Simulation summary

formula, case, functional, remark, shortest bond from adsorbate H to surface Hf [Å], largest change in Si-H bond length on adsorption [Å]
SiH4 adsorbed on the amorphous HfO2 surface carrying 6.7 OH per square nanometre, "coverage 0.84 per nm², intact", r²SCAN+rVV10, "one small patch, and a learned potential made the glass", 2.63, 0.009